DFT results

formula & symmetry & case & method & remark & result \\
\hline
quartz (silicon(IV) oxide) & P3$_{2}$21, no. 154 & point defect $\mathrm{Si_{i}}$, in its lowest form at each charge & DFT-HSE06 & a doubtful state; the supercell may bias an open shell's anisotropy; depends on the cell's size; not checked against measurements & minimum eigenvalue of the elastic dipole tensor P(q = +1), electron chemical potential at the VBM (positive for a defect that expands the host) -5.9 eV; P$_{2}$ (principal elastic dipole components ordered P$_{1}$ ≤ P$_{2}$ ≤ P$_{3}$, positive = expansive), q = +1, E$_{F}$ = E$_{VBM}$ 7.4 eV; highest principal component of the elastic dipole tensor, P$_{max}$ (charge state +1, Fermi level at the valence band maximum, positive for expansion of the host) 17.9 eV \\
alpha-aluminum(III) oxide & R-3c, no. 167 & point defect $\mathrm{H_{i}}$, in its lowest form at each charge & DFT-HSE06 & not checked against measurements & minimum eigenvalue of the elastic dipole tensor P(q = +1), electron chemical potential at the VBM (positive for a defect that expands the host) -0.8 eV; P$_{2}$ (principal elastic dipole components ordered P$_{1}$ ≤ P$_{2}$ ≤ P$_{3}$, positive = expansive), q = +1, E$_{F}$ = E$_{VBM}$ 3.5 eV; highest principal component of the elastic dipole tensor, P$_{max}$ (charge state +1, Fermi level at the valence band maximum, positive for expansion of the host) 11.8 eV \\
beta-gallium sesquioxide & C2/m, no. 12 & point defect $\mathrm{W_{Ga}}$, in its lowest form at each charge & DFT-HSE06 & the supercell may bias an open shell's anisotropy; not checked against measurements & minimum eigenvalue of the elastic dipole tensor P(q = +1), electron chemical potential at the VBM (positive for a defect that expands the host) 4.6 eV; P$_{2}$ (principal elastic dipole components ordered P$_{1}$ ≤ P$_{2}$ ≤ P$_{3}$, positive = expansive), q = +1, E$_{F}$ = E$_{VBM}$ 5.6 eV; highest principal component of the elastic dipole tensor, P$_{max}$ (charge state +1, Fermi level at the valence band maximum, positive for expansion of the host) 9.1 eV \\
zinc-blende carborundum & - & $\mathrm{V_{C}}$-$\mathrm{N_{C}}$ pair, in the lowest form on its migration path & DFT-HSE06 & a rival form or path lies close; the pair may not be bound; not checked against measurements & minimum eigenvalue of the elastic dipole tensor P(q = +2), electron chemical potential at the VBM (positive for a defect that expands the host) -9.7 eV; P$_{2}$ (principal elastic dipole components ordered P$_{1}$ ≤ P$_{2}$ ≤ P$_{3}$, positive = expansive), q = +2, E$_{F}$ = E$_{VBM}$ -9.5 eV; highest principal component of the elastic dipole tensor, P$_{max}$ (charge state +2, Fermi level at the valence band maximum, positive for expansion of the host) 1.3 eV \\
monoclinic zirconium(IV) oxide & P2$_{1}$/c, no. 14 & point defect $\mathrm{Hf_{i}}$, in the lowest form on its migration path & DFT-HSE06 & a rival form or path lies close; not checked against measurements & minimum eigenvalue of the elastic dipole tensor P(q = +4), electron chemical potential at the VBM (positive for a defect that expands the host) 16.2 eV; P$_{2}$ (principal elastic dipole components ordered P$_{1}$ ≤ P$_{2}$ ≤ P$_{3}$, positive = expansive), q = +4, E$_{F}$ = E$_{VBM}$ 31.7 eV; highest principal component of the elastic dipole tensor, P$_{max}$ (charge state +4, Fermi level at the valence band maximum, positive for expansion of the host) 35.0 eV \\
wurtzite AlN & P63mc & interstitial Zn, in the lowest form on its migration path & DFT-r2SCAN & a rival form or path lies close; not checked against measurements & minimum eigenvalue of the elastic dipole tensor P(q = +2), electron chemical potential at the VBM (positive for a defect that expands the host) 7.8 eV; P$_{2}$ (principal elastic dipole components ordered P$_{1}$ ≤ P$_{2}$ ≤ P$_{3}$, positive = expansive), q = +2, E$_{F}$ = E$_{VBM}$ 10.1 eV; highest principal component of the elastic dipole tensor, P$_{max}$ (charge state +2, Fermi level at the valence band maximum, positive for expansion of the host) 27.4 eV \\
diamond cubic elemental silicon & Fd-3m, no. 227 & point defect $\mathrm{Ir_{Si}}$, in its lowest form at each charge & DFT-HSE06 & - & minimum principal component of the elastic dipole tensor for q = 0 (positive = expansive) -4.3 eV; intermediate eigenvalue of the elastic dipole tensor in charge state 0 (positive for lattice expansion) -4.3 eV; elastic dipole tensor, max. principal value (q = 0, > 0 for expansion) 3.2 eV \\
c-diindium trioxide & - & $\mathrm{N_{O}}$-$\mathrm{N_{O}}$ pair, in its lowest form at each charge & DD-r2SCAN & the supercell may bias an open shell's anisotropy; not checked against measurements & minimum eigenvalue of the elastic dipole tensor P(q = +2), electron chemical potential at the VBM (positive for a defect that expands the host) 3.2 eV; P$_{2}$ (principal elastic dipole components ordered P$_{1}$ ≤ P$_{2}$ ≤ P$_{3}$, positive = expansive), q = +2, E$_{F}$ = E$_{VBM}$ 8.2 eV; highest principal component of the elastic dipole tensor, P$_{max}$ (charge state +2, Fermi level at the valence band maximum, positive for expansion of the host) 13.8 eV \\
monoclinic hafnium(IV) oxide & - & point defect $\mathrm{Ag_{i}}$, in its lowest form at each charge & DFT-HSE06 & not checked against measurements & minimum eigenvalue of the elastic dipole tensor P(q = +3), electron chemical potential at the VBM (positive for a defect that expands the host) 9.5 eV; P$_{2}$ (principal elastic dipole components ordered P$_{1}$ ≤ P$_{2}$ ≤ P$_{3}$, positive = expansive), q = +3, E$_{F}$ = E$_{VBM}$ 19.2 eV; highest principal component of the elastic dipole tensor, P$_{max}$ (charge state +3, Fermi level at the valence band maximum, positive for expansion of the host) 22.4 eV \\
indium gallium zinc oxide & P2/m, no. 10 & $\mathrm{V_{Ga}}$-$\mathrm{Sn_{In}}$ pair, with its cations ordered, in its lowest form at each charge & DFT-HSE06 & the supercell may bias an open shell's anisotropy; not checked against measurements & minimum eigenvalue of the elastic dipole tensor P(q = -1), electron chemical potential at the VBM (positive for a defect that expands the host) 2.0 eV; P$_{2}$ (principal elastic dipole components ordered P$_{1}$ ≤ P$_{2}$ ≤ P$_{3}$, positive = expansive), q = -1, E$_{F}$ = E$_{VBM}$ 4.7 eV; highest principal component of the elastic dipole tensor, P$_{max}$ (charge state -1, Fermi level at the valence band maximum, positive for expansion of the host) 7.0 eV \\
hexagonal gallium mononitride & - & $\mathrm{V_{N}}$-$\mathrm{O_{N}}$ pair, in its lowest form at each charge & DFT-HSE06 & not checked against measurements & minimum principal component of the elastic dipole tensor for q = 0 (positive = expansive) -8.5 eV; intermediate eigenvalue of the elastic dipole tensor in charge state 0 (positive for lattice expansion) -6.4 eV; elastic dipole tensor, max. principal value (q = 0, > 0 for expansion) 10.2 eV \\
β-Si3N4 & P63/m & Cd on Si's site, in its lowest form at each charge & DFT-r2SCAN & the supercell may bias an open shell's anisotropy; not checked against measurements & minimum eigenvalue of the elastic dipole tensor P(q = -1), electron chemical potential at the VBM (positive for a defect that expands the host) 19.2 eV; P$_{2}$ (principal elastic dipole components ordered P$_{1}$ ≤ P$_{2}$ ≤ P$_{3}$, positive = expansive), q = -1, E$_{F}$ = E$_{VBM}$ 25.2 eV; highest principal component of the elastic dipole tensor, P$_{max}$ (charge state -1, Fermi level at the valence band maximum, positive for expansion of the host) 30.3 eV \\